Calculated properties

compound	case	method	remark	net Bader charge of the tungsten atom in the ground state [e]	W Bader charge (core-hole state, incl. hole charge) [e]
W(110) surface with a 1/2 ML (2×1) oxygen overlayer in threefold sites	surface W atom (bonded to 2 O and 10 W, and to N of the adsorbate; 1.0 Å below the adsorbate-free surface's top heavy atom) beside the adsorbed product of the step Ti(NMe2)4 → Ti(NMe2)3* + NMe2*, adsorbate coverage of 0.88 per nm²	r2SCAN on r2SCAN+rVV10 geometries	the product may have lower forms	0.86	0.30